r2SCAN+rVV10 predicts that a Mo monomer on bare InP(110) (remark: functionals disagree on its spin) has a dTS(ad–P), shortest, lowest-barrier hop of 2.44 Å, a zTS − z_top(clean) for the lowest-barrier hop of -0.11 Å, a Bader charge at the saddle point of the lowest-barrier hop of 0.58 e and an unsigned Hirshfeld spin moment of the adatom in the transition state for the easiest hop of 3.32 μB.